First-principles data

second intermediate in the aqueous cleavage of the Si-O bond of Si(OH)3-OSiH3 (a cluster model of SiO2) by NH2OH (by its O), 3 further explicit waters, etchant at 1 mol/L, associative path; at this point: adduct by B3LYP-D4/C-PCM -> Si–O_LG distance (LG: leaving group) 1.900 angstrom
second intermediate in the aqueous cleavage of the Si-O bond of Si(OH)2F-OSi(OH)3 (a cluster model of SiO2) by HF with H3PO4, 3 further explicit waters, etchant at 1 mol/L, its parts already together, associative path; at this point: adduct by B3LYP-D4/C-PCM -> Si–O_LG distance (LG: leaving group) 1.863 angstrom
first intermediate in the aqueous cleavage of the Si-O bond of SiF3-OSi(CH3)3 (a cluster model of a silylated oxide or low-k film) by F⁻, 3 further explicit waters, etchant at 1 mol/L, associative path; at this point: adduct by B3LYP-D4/C-PCM -> Si–O_LG distance (LG: leaving group) 1.642 angstrom
second intermediate in the aqueous cleavage of the Si-O bond of Si(OSiH3)2(OCH3)-OSiH3 (a cluster model of SiO2) by HF with H3O⁺, 3 further explicit waters, etchant at 1 mol/L, its parts already together, associative path; at this point: adduct by B3LYP-D4/C-PCM -> Si–O_LG distance (LG: leaving group) 2.018 angstrom, new Si–F bond length 1.669 angstrom, bond angle between the newly attached and departing groups 177 °
intermediate 2 of the aqueous Si(OSiH3)3-OH + HF reaction (Si-O bond breaking, cluster model of SiO2), 3 further explicit waters, etchant at 1 mol/L, associative path; at this point: adduct by B3LYP-D4/C-PCM -> Si–O_LG distance (LG: leaving group) 1.882 angstrom, new Si–F bond length 1.724 angstrom, bond angle between the newly attached and departing groups 178 °
second transition state in the aqueous cleavage of the Si-O bond of Si(OH)3-OSi(OH)3 (a cluster model of SiO2) by acetic acid, 3 further explicit waters, etchant at 1 mol/L, associative path; at this point: H transfer by B3LYP-D4/C-PCM -> Si–O_LG distance (LG: leaving group) 1.811 angstrom, imaginary-mode frequency νi (magnitude) 522 cm^-1
TS2 of the aqueous Si(OH)3-OSi(OH)3 + F⁻ reaction (Si–O cleavage, cluster model of SiO2), 1 further explicit water, etchant at 1 mol/L, associative path; at this point: Si-O breaks by B3LYP-D4/C-PCM -> Si–O_LG distance (LG: leaving group) 2.333 angstrom, imaginary-mode frequency νi (magnitude) 133 cm^-1
first transition state in the aqueous cleavage of the Si-O bond of Si-OH at a corner of the cage Si4O6, whose other corners bear H (a cluster model of SiO2) by HF, 3 further explicit waters, etchant at 1 mol/L, associative path; at this point: Si-F forms by B3LYP-D4/C-PCM -> Si–O_LG distance (LG: leaving group) 1.616 angstrom, imaginary-mode frequency νi (magnitude) 180 cm^-1, forming Si–F bond distance 2.344 angstrom, angle of the bond being formed to the leaving-group bond 76 °
second transition state in the aqueous cleavage of the Si-O bond of Si(OH)-O at a bridgehead of the cage Si(OSiH2O)3SiH (a cluster model of SiO2) by H3PO4, 3 further explicit waters, etchant at 1 mol/L, associative path; at this point: Si-O breaks and H transfer by B3LYP-D4/C-PCM -> Si–O_LG distance (LG: leaving group) 1.913 angstrom, imaginary-mode frequency νi (magnitude) 558 cm^-1
fourth intermediate in the aqueous cleavage of the Si-O bond of Si(NH2)2(OH)-OSiH3 (a cluster model of silicon oxynitride) by H3PO4, 3 further explicit waters, etchant at 1 mol/L, associative path; at this point: adduct by B3LYP-D4/C-PCM -> Si–O_LG distance (LG: leaving group) 1.881 angstrom
second transition state in the aqueous cleavage of the Si-O bond of Si(OSiH3)(OH)2-OSiH3 (a cluster model of SiO2) by acid hydrolysis with H3O⁺, 3 further explicit waters, etchant at 1 mol/L, associative path; at this point: H transfer by B3LYP-D4/C-PCM -> Si–O_LG distance (LG: leaving group) 1.818 angstrom, imaginary-mode frequency νi (magnitude) 520 cm^-1
first transition state in the aqueous cleavage of the Si-O bond of Si(OH)3-OAl(OH)2(H2O) (a cluster model of a silicate of Al) by H3PO4, 3 further explicit waters, etchant at 1 mol/L, associative path; at this point: Si-O forms and 2 H transfers by B3LYP-D4/C-PCM -> Si–O_LG distance (LG: leaving group) 1.636 angstrom, imaginary-mode frequency νi (magnitude) 135 cm^-1, forming Si–O bond distance 2.121 angstrom, angle of the bond being formed to the leaving-group bond 89 °
second activated complex formed as water breaks the Si–O bond of Si(OH)3-OSi(OH)3 (a cluster mimicking SiO2) with the help of HF in an aqueous medium, 3 further explicit waters, etchant at 1 mol/L, associative path; at this point: Si-O breaks and 2 H transfers by B3LYP-D4/C-PCM -> Si–O_LG distance (LG: leaving group) 1.914 angstrom, imaginary-mode frequency νi (magnitude) 529 cm^-1
the second transition state in the aqueous cleavage of the Si-O bond of SiF3-OSiF3 (a cluster model of SiO2) by OH⁻, 3 further explicit waters, etchant at 1 mol/L, associative path; at this point: Si-O breaks by B3LYP-D4/C-PCM -> Si–O_LG distance (LG: leaving group) 2.678 angstrom, imaginary-mode frequency νi (magnitude) 62 cm^-1
the second transition state in the aqueous cleavage of the Si-O bond of SiF3-OSiH3 (a cluster model of SiO2) by water (helped by H3PO4), 3 further explicit waters, etchant at 1 mol/L, associative path; at this point: H transfer by B3LYP-D4/C-PCM -> Si–O_LG distance (LG: leaving group) 1.669 angstrom, imaginary-mode frequency νi (magnitude) 235 cm^-1
first activated complex formed when an aqueous NH2O⁻ ion breaks the silicon–oxygen bond of the SiO2 model compound Si(OSiH3)2F-OSiH3, 3 further explicit waters, etchant at 1 mol/L, associative path; at this point: Si-O forms and H transfer by B3LYP-D4/C-PCM -> Si–O_LG distance (LG: leaving group) 1.623 angstrom, imaginary-mode frequency νi (magnitude) 148 cm^-1, forming Si–O bond distance 2.342 angstrom, angle of the bond being formed to the leaving-group bond 84 °
first transition state in the aqueous cleavage of the Si-O bond of Si(OH)-O at a corner of the cage Si4O6, whose other corners bear H (a cluster model of SiO2) by OH⁻, 3 further explicit waters, etchant at 1 mol/L, associative path; at this point: Si-O forms and 2 H transfers by B3LYP-D4/C-PCM -> Si–O_LG distance (LG: leaving group) 1.725 angstrom, imaginary-mode frequency νi (magnitude) 156 cm^-1, forming Si–O bond distance 2.224 angstrom, angle of the bond being formed to the leaving-group bond 178 °
second transition state in the aqueous cleavage of the Si-O bond of Si(CH3)-O at a corner of the cage Si4O6, whose other corners bear H (a cluster model of a low-k organosilicate) by HF with H3O⁺, 3 further explicit waters, etchant at 1 mol/L, its parts already together, associative path; at this point: Si-O breaks and 2 H transfers by B3LYP-D4/C-PCM -> Si–O_LG distance (LG: leaving group) 1.924 angstrom, imaginary-mode frequency νi (magnitude) 363 cm^-1
first transition state in the aqueous cleavage of the Si-O bond of Si(OH)3-OH by HF2⁻, 3 further explicit waters, etchant at 1 mol/L, associative path; at this point: Si-F forms and H transfer by B3LYP-D4/C-PCM -> Si–O_LG distance (LG: leaving group) 1.656 angstrom, imaginary-mode frequency νi (magnitude) 186 cm^-1, forming Si–F bond distance 2.177 angstrom, angle of the bond being formed to the leaving-group bond 85 °
the second transition state in the aqueous cleavage of the Si-O bond of Si(OH)3-OGe(OH)3 (a cluster model of SiGe's oxide) by water, 3 further explicit waters, in pure water, associative path; at this point: 2 H transfers by B3LYP-D4/C-PCM -> Si–O_LG distance (LG: leaving group) 1.691 angstrom, imaginary-mode frequency νi (magnitude) 590 cm^-1
second transition state in the aqueous cleavage of the Si-O bond of Si(OH)3-OAs(OH)2 (a cluster model of arsenic-doped oxide) by water (helped by H3PO4), 3 further explicit waters, etchant at 1 mol/L, associative path; at this point: H transfer by B3LYP-D4/C-PCM -> Si–O_LG distance (LG: leaving group) 1.780 angstrom, imaginary-mode frequency νi (magnitude) 606 cm^-1
second transition state in the aqueous cleavage of the Si-O bond of Si(OH)3-OH by NH2O⁻, 3 further explicit waters, etchant at 1 mol/L, associative path; at this point: Si-O breaks by B3LYP-D4/C-PCM -> Si–O_LG distance (LG: leaving group) 2.431 angstrom, imaginary-mode frequency νi (magnitude) 158 cm^-1
intermediate in the aqueous cleavage of the Si-O bond of Si(CH3)(OH)2-OH (a cluster model of a low-k organosilicate) by F⁻, 3 further explicit waters, etchant at 1 mol/L, associative path; at this point: adduct by B3LYP-D4/C-PCM -> Si–O_LG distance (LG: leaving group) 1.788 angstrom, new Si–F bond length 1.787 angstrom, bond angle between the newly attached and departing groups 177 °
sixth transition state in the aqueous cleavage of the Si-O bond of SiF3-OGe(OH)3 (a cluster model of SiGe's oxide) by water (helped by H3PO4), 3 further explicit waters, etchant at 1 mol/L, associative path; at this point: Si-O breaks by B3LYP-D4/C-PCM -> Si–O_LG distance (LG: leaving group) 2.223 angstrom, imaginary-mode frequency νi (magnitude) 95 cm^-1
first transition state in the aqueous cleavage of the Si-O bond of Si(OH)3-OH by H3PO4 with H3O⁺, 3 further explicit waters, etchant at 1 mol/L, its parts already together, associative path; at this point: Si-O forms by B3LYP-D4/C-PCM -> Si–O_LG distance (LG: leaving group) 1.730 angstrom, imaginary-mode frequency νi (magnitude) 146 cm^-1, forming Si–O bond distance 2.327 angstrom, angle of the bond being formed to the leaving-group bond 175 °
third transition state in the aqueous cleavage of the Si-O bond of SiF3-OPO(OH)2 (a cluster model of phosphosilicate glass) by HF, 3 further explicit waters, etchant at 1 mol/L, associative path; at this point: H transfer by B3LYP-D4/C-PCM -> Si–O_LG distance (LG: leaving group) 2.007 angstrom, imaginary-mode frequency νi (magnitude) 70 cm^-1
gas-phase reaction Si(CH3)3(OCH3) + B(OH)(OSiH3)2 → Si(CH3)3(OB(OSiH3)2) + CH3OH, second reactant: a molecular model of boron's hydroxyl; surface modeled: silica by ωB97X-D3(BJ) -> Si-O distance (new bond, first product) 1.68 angstrom, first-product Mayer bond order for the newly created Si–O bond 1.01, Hirshfeld charge of the reaction-site Si atom in the first product 0.46 e, length of the newly formed H–O bond in the second product 0.96 angstrom, second-product Mayer bond order for the newly created H–O bond 0.98
first intermediate in the aqueous cleavage of the Si-O bond of Si(OSiH3)2F-OSiH3 (a cluster model of SiO2) by HF with H3PO4, 3 further explicit waters, etchant at 1 mol/L, its parts already together, associative path; at this point: adduct by B3LYP-D4/C-PCM -> Si–O_LG distance (LG: leaving group) 1.665 angstrom
the intermediate in the aqueous cleavage of the Si-O bond of Si(OH)2-O in the ring Si(OH)2O(Si(OH)2O) (a cluster model of strained SiO2) by HF, 3 further explicit waters, etchant at 1 mol/L, associative path; at this point: adduct by B3LYP-D4/C-PCM -> Si–O_LG distance (LG: leaving group) 1.863 angstrom, new Si–F bond length 1.689 angstrom, bond angle between the newly attached and departing groups 173 °
the transition state of the gas-phase reaction Hf(CH3O)(MeCp)2(CH3) + Si(NH2)4 → Hf(MeCp)2(CH3)(NH2) + Si(NH2)3(OCH3), singlet path, step 1 of 2; second reactant: a molecular model of an amino group; surface modeled: silicon nitride by ωB97X-D3(BJ) -> Si-O internuclear distance for the bond formed in going from reactants to products 2.48 angstrom, Si–O Mayer BO (bond made in the reaction) 0.11
third intermediate in the aqueous cleavage of the Si-O bond of Si(OH)F2-OSiH3 (a cluster model of SiO2) by water (helped by acetic acid), 3 further explicit waters, etchant at 1 mol/L, associative path; at this point: adduct by B3LYP-D4/C-PCM -> Si–O_LG distance (LG: leaving group) 1.886 angstrom
intermediate in the aqueous cleavage of the Si-O bond of Si(OH)-O at a corner of the prism Si6O9, on the edge between its two triangles, whose other corners bear H (a cluster model of SiO2) by HF with H3O⁺, 3 further explicit waters, etchant at 1 mol/L, its parts already together, associative path; at this point: adduct by B3LYP-D4/C-PCM -> Si–O_LG distance (LG: leaving group) 1.668 angstrom, new Si–F bond length 1.773 angstrom, bond angle between the newly attached and departing groups 89 °